Calculated properties

ZnEt2 adsorbed on fluorinated rutile SnO2(110), with 4.7 terminal F and 4.7 bridging F per nm², coverage 0.78 per nm², intact by r2SCAN+rVV10 (remark: the gap nearly closes, so it's sensitive to the cell and method; at best metastable, as a reacted form is lower in r2SCAN+rVV10) => closest bonding distance of adsorbate Zn to surface F 2.03 angstrom, maximum change in Zn–C bond length upon adsorption 0.116 angstrom, largest Δd(C-C) on adsorption -0.030 angstrom